r2SCAN+rVV10 predicts that trimethyl(pyrrolidino)silane adsorbed on amorphous Al2O3 with 7.2 OH per nm² (coverage 0.90 per nm², intact) (remark: one small patch, and a learned potential made the glass; the surface is metastable, as it has a lower form; a bond of the surface opens) has a shortest bond from adsorbate N to surface Al of 2.11 Å, a largest change in Si-N bond length on adsorption of 0.100 Å, a largest change in C-N bond length on adsorption of 0.066 Å and a largest change in Si-C bond length on adsorption of -0.016 Å. rev-vdW-DF2 predicts that NH adsorbed on Al/Co-terminated CoAl(110) has a shortest bond from adsorbate N to surface Al of 1.85 Å, a shortest bond from adsorbate N to surface Co of 1.92 Å and a N-H bond length within the adsorbate of 1.02 Å. rev-vdW-DF2 gives SiN on the Al-terminated (001) surface of θ-phase CuAl2 a shortest bond from adsorbate N to surface Al of 1.88 Å, a shortest bond from adsorbate N to surface Cu of 2.15 Å, a shortest bond from adsorbate Si to surface Al of 2.47 Å, a shortest bond from adsorbate Si to surface Cu of 2.50 Å and a N-Si bond length within the adsorbate of 1.78 Å. rev-vdW-DF2 gives CH3NH adsorbed on Al/Rh-terminated RhAl(110) a shortest bond from adsorbate N to surface Al of 1.93 Å, a shortest bond from adsorbate N to surface Rh of 2.23 Å, a C-H bond length within the adsorbate of 1.10 Å, a C-N bond length within the adsorbate of 1.48 Å and a N-H bond length within the adsorbate of 1.02 Å. rev-vdW-DF2 predicts that CH3CH(CH3)NH2(ads) on NiAl(110) with Al/Ni termination has a shortest bond from adsorbate N to surface Al of 2.09 Å, a C-C bond length within the adsorbate of 1.52 Å and a C-N bond length within the adsorbate of 1.50 Å. rev-vdW-DF2 gives NH adsorbed on Al-terminated Al3Ti(110) a shortest bond from adsorbate N to surface Al of 1.86 Å, a shortest bond from adsorbate N to surface Ti of 2.25 Å and a N-H bond length within the adsorbate of 1.02 Å. rev-vdW-DF2 gives CH2N* on Al-terminated RuAl(100) a shortest bond from adsorbate N to surface Al of 2.00 Å, a C-H bond length within the adsorbate of 1.10 Å and a C-N bond length within the adsorbate of 1.28 Å. r2SCAN+rVV10 predicts that pyridine adsorbed on bare AlN(10-10) (molecular adsorbate, areal density 1.08 nm⁻²) has a shortest bond from adsorbate N to surface Al of 2.02 Å and a largest change in C-N bond length on adsorption of 0.014 Å. rev-vdW-DF2 gives CH3N* on Al-terminated Al3Ta(110) a shortest bond from adsorbate N to surface Al of 1.87 Å, a shortest bond from adsorbate N to surface Ta of 2.35 Å, a C-H bond length within the adsorbate of 1.10 Å and a C-N bond length within the adsorbate of 1.47 Å.